DFT results

Crystal, Space group, Case, Functional, Remark, Result
rock-salt LaAs, Fm-3m, -, DFT-LDA, doubtful, density of electronic states g(E) within roughly 0.2 eV on either side of the Fermi level 0.123 states/eV per atom
ZrHfN2, P-6m2, -, GGA-PBE, -, density of electronic states g(E) within roughly 0.2 eV on either side of the Fermi level 0.281 states/eV per atom
NiV3Si4, R3, -, LAK, -, density of electronic states g(E) within roughly 0.2 eV on either side of the Fermi level 0.618 states/eV per atom
Ag3As (trisilver arsenide), Pmm2, -, rev-vdW-DF2, -, density of electronic states g(E) within roughly 0.2 eV on either side of the Fermi level 0.316 states/eV per atom; Fermi velocity averaged over the Fermi surface 7.159 10⁵ m/s
AlGaNAs, Pmm2, +5.4% [001]/[100] shear strain, GGA-PBE, -, density of electronic states g(E) within roughly 0.2 eV on either side of the Fermi level 0.168 states/eV per atom; Fermi velocity averaged over the Fermi surface 4.720 10⁵ m/s; energy relative to the unstrained structure 10.58 meV atom⁻¹; shear stress 3.776 GPa
rock-salt hafnium(III) nitride, Fm-3m, "+3.6% equibiaxial strain in (111), other strain components zero", GGA-PBEsol, -, density of electronic states g(E) within roughly 0.2 eV on either side of the Fermi level 0.322 states/eV per atom; Fermi velocity averaged over the Fermi surface 10.26 10⁵ m/s; mean biaxial stress (tension positive) 20.17 GPa
L12 Ni3Ge, Pm-3m, P = 6 GPa, GGA-PBEsol, doubtful, density of electronic states g(E) within roughly 0.2 eV on either side of the Fermi level 0.461 states/eV per atom
AlCrB3, Cm, (001)-plane biaxial strain: -1%, GGA-PBEsol, doubtful, density of electronic states g(E) within roughly 0.2 eV on either side of the Fermi level 0.169 states/eV per atom
Mn2NF, R-3m, -, r²SCAN, not the ground state, density of electronic states g(E) within roughly 0.2 eV on either side of the Fermi level 0.350 states/eV per atom; Fermi velocity averaged over the Fermi surface 3.089 10⁵ m/s; spin polarization around the Fermi energy -7.44 %; largest on-site spin moment 4.004 μB
Sb3Ga2P4As, R3m, -, DFT-LDA, -, density of electronic states g(E) within roughly 0.2 eV on either side of the Fermi level 0.185 states/eV per atom
HgCa2Sb, Fm-3m, "+3% equibiaxial strain in (111), other strain components zero", LAK, -, density of electronic states g(E) within roughly 0.2 eV on either side of the Fermi level 0.763 states/eV per atom; Fermi velocity averaged over the Fermi surface 5.676 10⁵ m/s
C15 Ni2Sc, -, -, GGA-PBE, -, density of electronic states g(E) within roughly 0.2 eV on either side of the Fermi level 0.776 states/eV per atom